First-principles data

With HISS, we obtain for Ca1 Ga4 Pd2 Si2 Sr1 (C2) a calculated electronic band gap of 0.00 eV.

Calculations on the calcium vanadium oxide Ca5VO6 (C2/m) with r²SCAN+rVV10 (remark: not the ground state) yield a maximum spin magnetic moment on a single atom of 2.411 μ_B.

With DFT (r2SCAN), we obtain for the point defect Vac_C⁰ (site 3 of 7) in zirconium tantalum carbide Zr3Ta4C7 (P1) (42-atom simulation cell) an average outward displacement of the defect's nearest neighbors of 0.116 Å and a largest displacement magnitude among host-lattice atoms of 0.159 Å.

With PBEsol+D3(BJ), we obtain for rhombohedral KO3I(11-20) surface (12.3 Å thick) (remark: doubtful: it includes the strain energy of another functional's geometry) a surface energy of 0.39 J m-2.

With rev-vdW-DF2, we obtain for the rhodium zinc silicide Rh5Zn4Si (P4/mmm) (remark: doubtful: it includes the strain energy of another functional's geometry) a ΔHf of -0.46 eV per atom.

Calculations on an ultrathin sheet of B1 O3 Sb1 (P-1) (2 ML) with rVV10 yield an E_vac − E_CBM of 2.88 eV.

Calculations on the point defect P_As⁰ (site 1 of 2) in As2 In6 P3 Sb1 (P1) (36-atom supercell, referenced to the pure elements) with WC (remark: doubtful: it includes the strain energy of another functional's geometry) yield a formation enthalpy of 0.02 eV.

With DFT (r2SCAN), we obtain for a (010) slab of FeCo5Al6 intermetallic (Cmmm) (12.0 Å thick) an E_vac − EF of 4.85 eV.

With HSEsol, we obtain for a (100) slab of scandium cobalt antimonide ScCo4Sb2 (P42/mnm) (3.6 Å thick) a net magnetization of 1.10 μB/atom.

Calculations on the tin mercury sulfide SnHgS2 (P-3m1) with DFT (PBEsol) yield a cell volume per atom of 25.1 Å³ per atom.

Calculations on a (100) slab of molybdenum ruthenium telluride Mo2RuTe4 (P-1) (13.8 Å thick) with SCAN+rVV10 (remark: doubtful: it includes the strain energy of another functional's geometry) yield a surface energy of 0.39 J m-2.

With DFT (r2SCAN), we obtain for the (100) surface of BaSrAu4 (Immm) (4.7 Å film) an average nearest-neighbour interatomic distance of 3.008 Å, a film thickness t from the outermost nuclear positions of 2.534 Å and a min. internuclear distance of 2.893 Å.

With hybrid DFT (HSE06), we obtain for the niobium titanium selenide NbTi2Se6 (C2/m) (remark: doubtful: it includes the strain energy of another functional's geometry) a ΔHf of -1.15 eV per atom.

Calculations on orthorhombic PtSi with DFT (r2SCAN) yield an a-axis lattice constant of 5.622 Å, a cell length b of 3.612 Å, a c-axis lattice parameter of 5.946 Å, a crystallographic density Dx of 12.28 g/cm³, an average nearest-neighbour interatomic distance of 2.418 Å and a min. internuclear distance of 2.418 Å. Experimentally, it has a = 5.93 Å (oP8, on the paper's own axes) and a density of 12.4 g/cm³ (MnP type).

With DFT (PBEsol), we obtain for Fe4Pt5Ni intermetallic (P4/mmm) a net magnetization of 1.37 μB/atom.

Calculations on zinc-blende CuCl with DFT (r2SCAN) yield a calculated electronic band gap of 0.96 eV. When it is measured, the band gap is 3.4 eV (0 K).

With DFT (r2SCAN), we obtain for a (11-20) slab of lithium niobium oxide LiNbO2 (R3m) (8.7 Å thick) an E_vac − E_CBM of 2.67 eV.

Calculations on Co2NiCu intermetallic (I-4m2) with DFT (PBEsol) yield a bulk modulus B of 217 GPa.

Calculations on Co2Ni3Pd3 intermetallic (P2/m) with DFT (PBEsol) yield a cell volume per atom of 12.1 Å³ per atom.

Calculations on Sc3Te4 (C2/m) with vdW-DF2 yield a density of states N(E) averaged over approximately EF ± 0.2 eV of 0.551 states/eV per atom.

Calculations on the zirconium germanide Zr2Ge (P31m) with hybrid DFT (HSE06) yield a density of states N(E) averaged over approximately EF ± 0.4 eV of 0.487 states/eV per atom.

Calculations on a (101) film of Mg3RhAg2 (about 9 Å thick (on the ordered crystal's own axes), with Cd for the outermost Ag) with DFT (r2SCAN) yield an E_vac − EF of 3.63 eV.

With DFT (r2SCAN), we obtain for a (11-20) slab of barium rhenium fluoride BaReF6 (R-3m) (3.7 Å thick) a maximum spin magnetic moment on a single atom of 1.769 μ_B.

With DFT (PBEsol), we obtain for Al2 In1 S8 Sr2 V1 (P-42m) a cell volume per atom of 23.8 Å³ per atom.

Calculations on Co2PdNi4 intermetallic (R-3m) with EAM (force field) yield a bulk modulus B of 174 GPa.

With DFT (r2SCAN), we obtain for As1 In1 Se1 Zn1 (R3m) an electron effective mass of 0.06 m0.

Calculations on the point defect Mo_Al in B20 PtAl (substituted fraction x = 1/16) with DFT (PBEsol) yield a density of states N(E) averaged over approximately EF ± 0.4 eV of 0.323 states/eV per atom, an electron spin polarization in an energy window around EF of 3.64 % and a maximum spin magnetic moment on a single atom of 0.186 μ_B.

Calculations on the point defect Vac_Cu⁰ in cerium copper silicide CeCu2Si2 (I4/mmm) (25-atom simulation cell) with DFT (r2SCAN) yield an average outward displacement of the defect's nearest neighbors of -0.049 Å and a largest displacement magnitude among host-lattice atoms of 0.066 Å.

Calculations on the (110) surface of Zr3Ag5 (P4/mmm) (9.4 Å film) with DFT (r2SCAN) yield an average nearest-neighbour interatomic distance of 2.867 Å, a film thickness t from the outermost nuclear positions of 7.249 Å and a min. internuclear distance of 2.818 Å.

Calculations on Pb substituting for Al (11-fold site) in Fe5Al8 (I-43m) (1 in 16) with DFT (r2SCAN) yield a density of states N(E) averaged over approximately EF ± 0.4 eV of 0.403 states/eV per atom, an electron spin polarization in an energy window around EF of -23.78 %, a total magnetic moment per cell of 17.46 μ_B and a maximum spin magnetic moment on a single atom of 2.455 μ_B.

Calculations on ZnAl3 (C2/m) with rMS-RPBEl yield a density of states N(E) averaged over approximately EF ± 0.4 eV of 0.365 states/eV per atom.

With hybrid DFT (HSE06), we obtain for the indium aluminum phosphide In3Al2P5 (I-4m2) a cell volume per atom of 23.4 Å³ per atom.